First-principles data

crystal & space group & functional & result \\
\hline
FeOBr & Pca21 & r2SCAN+U+rVV10 & magnetisation μ₀M with spins free to rotate 0.00 T; net magnetic moment per magnetic atom with unconstrained spin directions 0.00 μB \\
Cu$_9$Mg$_8$Fe$_3$Sb$_4$O$_{27}$ & P$\bar{6}$2m & r2SCAN+U & magnetisation μ₀M with spins free to rotate 0.00 T; energy gain of the most stable spin configuration, collinear or otherwise, over ferromagnetic alignment 329 meV per magnetic atom \\
CsFeO$_2$ & P4$_2$/mnm & r2SCAN+U & magnetisation μ₀M with spins free to rotate 0.00 T; energy gain of the most stable spin configuration, collinear or otherwise, over ferromagnetic alignment 323 meV per magnetic atom \\
RbSrFe$_3$O$_6$ & P2$_1$ & r2SCAN+U & magnetisation μ₀M with spins free to rotate 0.00 T; net magnetic moment per magnetic atom with unconstrained spin directions 0.00 μB \\
MnRh$_2$O$_5$H & P6$_3$/mmc & r²SCAN & magnetisation μ₀M with spins free to rotate 0.00 T \\
MnWN2 & R3m & r²SCAN & magnetisation μ₀M with spins free to rotate 0.00 T; net magnetic moment per magnetic atom with unconstrained spin directions 0.00 μB \\
CuFeO2 & Pca21 & r2SCAN+U & magnetisation μ₀M with spins free to rotate 0.00 T; net magnetic moment per magnetic atom with unconstrained spin directions 0.00 μB \\
KBa$_2$SrCrTiRu$_2$O$_{12}$ & Cmme & r²SCAN & magnetisation μ₀M with spins free to rotate 0.09 T; net magnetic moment per magnetic atom with unconstrained spin directions 0.60 μB \\